First-principles data

HfCl4 adsorbed on amorphous Al2O3 (F: 7.2 nm⁻²) (coverage 0.90 per nm², intact) was studied in ωB97M-V//r²SCAN+rVV10 (remark: not checked against measurements; one small patch, and a learned potential made the glass; the surface is metastable, as it has a lower form; at best metastable, as a reacted form is lower in r2SCAN+rVV10), where its adsorption energy E_ads (negative = exothermic) equals -1.70 eV. The reaction O-H* + HfCp(NMe2)3 → O-Hf(C5H5)(NMe2)2* + HNMe2 (HfCp(NMe2)3 = (cyclopentadienyl)tris(dimethylamido)hafnium) at a full inhibitor layer of 2,2,6,6-tetramethyl-3,5-heptanedione (enol) (bound by Hthd + OH* → C11H19O2* + H2O; 1.4 per nm²), less one molecule per cell, on amorphous SiO2 with 4.1 OH per nm² (1.45 nm² cell) was studied in ωB97M-V//r²SCAN+rVV10 (remark: not checked against measurements; one patch of a glass that a learned potential made; the slab has a lower form), where its ΔE, separated reactants → adsorbed products equals -2.04 eV and its reaction energy to the fully separated products, referenced to the separated reactants equals -1.72 eV. Within transition-state theory on rev-vdW-DF2//r²SCAN+rVV10 (no better than guessing on published processes), the initial uptake of tricarbonyl(trimethylenemethane)ruthenium after the inhibitor benzotriazole (100 Pa; a full layer wherever it stays) on bare Ru(0001) versus methylated amorphous SiO2 (SiOCH model) with 2.8 Si-CH3 per nm² and 1.4 OH per nm² (precursor at 10 Pa) (remark: this method missed its lab check on sticking probabilities; first steps on ideal surfaces, not a film's selectivity; one patch of a glass that a learned potential made; the slab may have a lower form; this approach missed its lab check on selectivity; uptake on Ru(0001) is rough; uptake on SiOCH may be too low) is found to have a log10 of the uptake rate ratio of Ru(0001) to SiOCH at 150 °C of 11.3. Within ωB97M-V//ωB97X-D3(BJ), the gas-phase electron-impact dissociative ionization e + C2HCl3 → CHClCCl⁺ + Cl + 2e (parent molecule: trichloroethylene) is found to have a minimum energy thermochemically required for the reaction at 0 K of 12.39 eV. Within r²SCAN+rVV10, antipolar orthorhombic (Pbca) ZrO2 doped with 6.25 cat.% Al, charge-compensated by oxygen vacancies on 1.56% of the O sites (clamped to the polar phase's (001) plane at +3% biaxial strain, in its own lowest orientation, one quasi-random Zr30Al2O63 cell) is found to have a CN_eff(Al) of 4.7, a mean Al bond length of 1.919 Å, a CN_eff(Zr) of 6.6, a mean Zr bond length of 2.163 Å, a CN_eff(O) of 3.3 and a mean O bond length of 2.142 Å. the gas-phase dissociative ionization e⁻ + tBu-amd → (CH3)3CNCNC(CH3)3⁺ + CH3 + 2 e⁻ (parent molecule: the neutral radical of the N,N'-di-tert-butylacetamidinato ligand) was studied in r²SCAN-D4//ωB97X-D3(BJ) (remark: not checked against measurements), where its minimum energy thermochemically required for the reaction at 0 K equals 8.47 eV. Within r²SCAN ΔSCF on r²SCAN+rVV10 geometries, a Cl atom (in Cl3Hf; bonded to Hf, and to Hf of the surface; accepting an H bond from O) of the adsorbed product of the step O-H* + HfCl4 → O-HfCl3* + HCl on hydroxylated monoclinic HfO2(001), with 7.6 bridging OH per nm² (coverage 0.95 per nm²) (remark: not checked against measurements; the product may have lower forms) is found to have a Cl 2p3/2 binding energy shift relative to Cl bonded to Hf in gas-phase HfCl4 of -1.95 eV, a Cl 2p3/2 binding-energy shift excluding final-state relaxation, relative to Cl bound to Hf in gaseous HfCl4 of -0.74 eV and a final-state term of ΔBE(Cl 2p3/2) vs. gas-phase HfCl4 (reference Cl bonded to Hf) of -1.21 eV. Within ωB97M-V/SMD//B3LYP-D4 with no outer waters, [Sn(H2O)5]2+ in water (roughly square pyramidal, singlet) is found to have a HOMO energy level (E_HOMO) of -10.221 eV, an energy of the lowest unoccupied molecular orbital (which may be diffuse) of 0.489 eV, an implicit solvation energy of -917.5 kJ/mol and an electric dipole moment μ (centre-of-mass origin) of 5.11 D. Within ωB97M-V/SMD//B3LYP-D4, Ga–N bond cleavage in Ga(OH)2(H2O)-NH2 (a cluster model of GaN) by HCl in aqueous solution (3 further explicit waters, etchant at 1 mol/L, its parts already together, a path on which the metal first binds the new group) (remark: this method missed its lab check; includes the metal's uptake of water; the metal may hold too few waters) is found to have a ΔG_RC relative to isolated reactants (T = 25 °C) of -18.8 kJ/mol, a ΔG of TS1 for Ga-Cl bond formation at 25 °C with respect to the separate reactants of -14.0 kJ/mol, a relative Gibbs energy ΔG of the intermediate (bond uncleaved, incoming non-water group bound to the metal, 25 °C, separated reactants as zero) of -32.9 kJ/mol, a G(TS2) − G(separated reactants) for the Ga–N bond-breaking step at 25 °C of 6.6 kJ/mol and a G_rel of the product complex (25 °C, reference: infinitely separated reactants) of -38.2 kJ/mol. the elementary step Si2H6* → 2SiH3* on NiSi(111) (Ni/Si-terminated) was studied in harmonic transition-state theory on rev-vdW-DF2 (remark: this method missed its lab check on barriers), where its lg(k_fwd/s⁻¹) at 200 °C equals 7.5, its lg(k_fwd/s⁻¹) at 300 °C equals 8.4, its lg(k_fwd/s⁻¹) at 400 °C equals 9.1, its log10 of the reverse rate constant in s⁻¹ at 300 °C, per site at unit coverages equals -4.9 and its log₁₀ of the surface reaction probability per collision from the gas phase at 300 °C equals -4.5. Within rev-vdW-DF2 on r²SCAN+rVV10 geometries, one H atom on free-standing monolayer h-BN with a four-atom hole (one N and its three neighbours) whose 6 rim atoms are replaced by O (at the transition state for passing through) is found to have a net magnetic moment of 1 Bohr magnetons. Within r²SCAN+rVV10//rev-vdW-DF2, HCO(ads) on Cl-precovered Mo(110) with an Cl areal density of 5.3 × 10^14 cm⁻² (1.12 nm² cell) (remark: the same calculation in rev-vdW-DF2 missed its lab check on clean surfaces; the layer rearranges into a higher form than its reference, and a lower one may exist) is found to have an E_form (ref. CH4(g), H2O(g), H2(g)) of 0.64 eV and a shift in adsorption energy vs. the clean surface (positive if weaker) of 0.39 eV. the gas-phase dissociative electron attachment e⁻ + B(vinyl)Cl2 → BCl2 + C2H3⁻ was studied in r²SCAN-D4//ωB97X-D3(BJ) (remark: not checked against measurements), where its minimum energy thermochemically required for the reaction at 0 K equals 4.16 eV. Within r²SCAN + T-matrix and Boltzmann transport, F on C's site in 3C-SiC (F-43m) (charge +1, F relaxed off the site, no free-carrier scattering) (remark: this method missed its lab check on dopants that give free carriers; the defect's scattering is probably a little low; may not be converged in the phonon mesh; its structure depends on the supercell's size) is found to have a k_L (300 K, defect conc. 1e17 cm⁻³) of 503 W/mK, a phonon thermal conductivity at 300 K and a defect density of 1 × 10¹⁸ cm⁻³ of 483 W/mK, a phonon contribution to the thermal conductivity at 300 K with 1 × 10¹⁹ defects per cm³ of 386 W/mK and a κ_ph (T = 300 K, N_def = 1 × 10²⁰ cm⁻³) of 211 W/mK. The reaction CBr4(g) → CBr3* + Br* (dissociative adsorption; CBr3 goes to the As atom and Br to the Ga atom) at two bonded surface atoms (bare Ga and bare As) on clean GaAs(111)A-2×2 (1.66 nm² cell) was studied in HSE06-D3(BJ)//r²SCAN+rVV10 (remark: not checked against measurements), where its precursor-state adsorption energy before reaction (negative = bound) equals -0.80 eV and its E_rxn at the most stable site found (product vs. separated reactants) equals -1.46 eV. an isolated pair of neutral Be and Sr atoms (lowest electronic state found, relative to the separate atoms) was studied in scalar-relativistic CCSD(T) (remark: not checked against measurements), where its interaction potential at an internuclear distance of 0.8 Å equals 96.13 eV, its interaction potential at an internuclear distance of 0.9 Å equals 64.77 eV, its interaction potential at an internuclear distance of 1 Å equals 43.84 eV, its interaction potential at an internuclear distance of 1.1 Å equals 29.98 eV, its interaction potential at an internuclear distance of 2.2 Å equals 2.132 eV and its interaction potential at an internuclear distance of 2.4 Å equals 1.383 eV. Within HSE06 on r²SCAN geometries, a metal with a share of the trapped electrons at interstitial H (charge -1; with two electrons trapped on metals) in amorphous In-Ga-Zn oxide (In:Ga:Zn = 1:3:2) (remark: such values missed their lab check, which had only other elements; a learned potential made the glass; some sites may ionize in a larger cell; some sites include a lasting rearrangement of the glass; most sites are probably less stable than at charge +1) is found to have a mean abs(C_Q) of ¹¹⁵In over 14 sites where the atom is In of 336 MHz, a min. absolute ¹¹⁵In QCC (C_Q, 14 In sites) of 205 MHz, an unsigned quadrupolar coupling C_Q of the ¹¹⁵In nucleus, greatest value among 14 sites where the species is In of 539 MHz, a 1σ scatter of absolute ¹¹⁵In C_Q values over 14 sites occupied by In of 107 MHz, a ¹¹⁵In NMR quadrupolar coupling magnitude abs(C_Q), averaged over the 5 sites with 3 In–O bonds each of 304 MHz and a ¹¹⁵In NMR quadrupolar coupling magnitude abs(C_Q), averaged over the 6 sites with 4 In–O bonds each of 375 MHz. Within HSE06-D3(BJ)//r²SCAN+rVV10, the reaction Cl* + H* → HCl(g) (recombinative desorption) with one atom from each of two neighbouring top atoms that aren't dimerised (SiH-Cl and SiH-H) on otherwise H-covered 2×1 Si(001) under an in-plane strain of +3.0% (2.51 nm² cell) (remark: r2SCAN+rVV10 missed its lab check on barriers; a lower path may exist) is found to have an activation energy of 2.23 eV and a backward barrier from the adsorbed products of 1.40 eV. the gas-phase dissociative ionization e⁻ + ZnPh2 → ZnPh⁺ + Ph + 2 e⁻ was studied in ωB97M-V//ωB97X-D3(BJ) (remark: not checked against measurements), where its minimum energy thermochemically required for the reaction at 0 K equals 10.68 eV. The reaction [C2F3O2]* + Hf(NMe2)4 → NMe2* + [C2F3O2]Hf(NMe2)3 (Hf(NMe2)4 = tetrakis(dimethylamido)hafnium) at a full inhibitor layer of CF3COOH (bound by CF3COOH + NH2* → C2O2F3* + NH3; 3.4 per nm²), less one molecule per cell, on a-Si3N4 slab terminated by NH2 (4.3 nm⁻²) and NH (4.3 nm⁻²) (1.16 nm² cell, gas at 10 Pa) was studied in transition-state theory on rev-vdW-DF2//r²SCAN+rVV10 (remark: not checked against measurements; an unconfirmed saddle; its edge-sharing tetrahedra may be unusually reactive; one patch of a glass that a learned potential made; the slab has a lower form; with estimated vibrations), where its log10(k/s⁻¹) from the adsorbed state at 250 °C equals -12.0. Within transition-state theory on rev-vdW-DF2//r²SCAN+rVV10, (dimethylamino)trimethylsilane adsorbed on Ru(0001) with 1 ML of H in fcc hollow sites (1.01 nm² cell) (remark: not checked against measurements; another reaction may be faster) is found to have an Arrhenius activation energy of molecular desorption at 250 °C of 0.51 eV, a common logarithm of k_des in s⁻¹ for the molecularly adsorbed species leaving intact at 150 °C of 10.8, a common logarithm of k_des in s⁻¹ for the molecularly adsorbed species leaving intact at 250 °C of 11.9 and a common logarithm of k_des in s⁻¹ for the molecularly adsorbed species leaving intact at 350 °C of 12.7. Within B2GP-PLYP-D3(BJ)//ωB97X-D3(BJ), gaseous C2H5 (name: ethyl radical) (remark: not checked against measurements) is found to have an ionization energy without geometry relaxation of 8.50 eV. Within r²SCAN+rVV10, La-doped wurtzite GaN with La on 33.3% of cation sites ((0001) film at -3% biaxial strain, one quasi-random Ga32La16N48 cell, single domain) (remark: not checked against measurements) is found to have a stiffness matrix element C11 of 199 GPa, a stiffness matrix element C12 of 116 GPa, a stiffness matrix element C13 of 98 GPa, a stiffness matrix element C33 of 191 GPa and a stiffness matrix element C44 of 29 GPa. Within r²SCAN+rVV10, pseudomorphic Ta on Pt(111) (1 monolayer) (remark: the slab's magnetism may be an artefact) is found to have a work function, φ of 5.17 eV, a shortest interfacial bond length to substrate Pt of 2.74 Å, a Bader charge q per atom, first atomic layer of 0.50 e, a magnitude of the Hirshfeld spin moment per top-layer atom of 0.30 Bohr magnetons and a surface-layer d-band centre with respect to the Fermi level of 0.96 eV.